CaBi2ZrO6 (R-3) by SG4 => bulk modulus 84 GPa
Al2 Ir1 Ru3 Ti2 (P4/mmm) by PET-OMAD-S (machine-learned potential) => bulk modulus 211 GPa
Ag1 Al1 Te4 Zn2 (I-42m) by optPBE-vdW => bulk modulus 42 GPa
Ca1 Cu1 La2 (P4/mmm) by GGA-PBEsol => bulk modulus 31 GPa
Ag1 Al1 Ga2 Gd1 (I-4m2) by GGA-PBEsol => bulk modulus 90 GPa
Au1 Nb2 (I4/mcm) by PET-OMat-S (machine-learned potential) => bulk modulus 173 GPa
Al2SiTe (I-42d) by PET-OMat-S (machine-learned potential) => bulk modulus 53 GPa
Cd6 S1 Se2 Te3 (Pm) by MACE-MPA-0 (machine-learned potential) => bulk modulus 38 GPa
HfTaNiSi3 (Amm2) by MACE-MPA-0 (machine-learned potential) => bulk modulus 145 GPa
Ga2 O11 Si4 (P-1) by MACE-MPA-0+D3(BJ) (machine-learned potential) => bulk modulus 69 GPa
Be1 Cd3 S2 Se2 (R3m) by GGA-PBEsol => bulk modulus 60 GPa
ordered Mg0.75Cd0.25O (Cmmm) by BEEF-vdW => bulk modulus 139 GPa
Al2 In1 P2 Sb1 (P3m1) by GGA-PBEsol => bulk modulus 62 GPa
Ag1 Al2 Li1 S4 (I-42m) by vdW-DF2 => bulk modulus 52 GPa
Ni1 Pd1 Te4 (P2/m) by rVV10 => bulk modulus 55 GPa
ordered Hf0.5Ti1.5Zn (P-3m1) by MACE-MPA-0 (machine-learned potential) => bulk modulus 114 GPa
PoSe2 (C2/m) by PET-MAD-S 1.6+D3(BJ) (machine-learned potential) => bulk modulus 26 GPa
BaAuF5 (P-1) by GGA-PBEsol => bulk modulus 15 GPa
CsTaOBr4 (C2) by GGA-PBEsol => bulk modulus 11 GPa
K1 Li2 Rb1 Se2 (P4mm) by MACE-MPA-0 (machine-learned potential) => bulk modulus 22 GPa
Na2AgAuTe2 (P-6m2) by HSE06 => bulk modulus 31 GPa
Ba1 H2 Pt1 (R-3m) by PET-MAD-S 1.6 (machine-learned potential) => bulk modulus 36 GPa
Ca1 Fe4 Mg1 O6 (C2/m) by HSE06 (remark: doubtful: the cell is unstable against strain in DFT) => bulk modulus 154 GPa
P1 Pd1 Sr1 (P-6m2) by HSE06 => bulk modulus 80 GPa
Mo1 S2 Se2 W1 (P1) by rVV10 => bulk modulus 54 GPa
C1 Si1 Ti2 (P4/mmm) by HSE06 => bulk modulus 170 GPa
MgZrNi4 (F-43m) by EAM (force field) => bulk modulus 144 GPa
Ga2 Se5 (I4/m) by SevenNet-0 (machine-learned potential) => bulk modulus 19 GPa
ordered CdS0.8Se0.2 (I-4) by GGA-PBEsol => bulk modulus 59 GPa
NiZnAs (F-43m) by GGA-PBEsol => bulk modulus 127 GPa
Al6 Ga1 P7 (I-4m2) by PET-OMat-S (machine-learned potential) => bulk modulus 81 GPa
Pb2GeS2Se (I4/mmm) by GGA-PBEsol => bulk modulus 58 GPa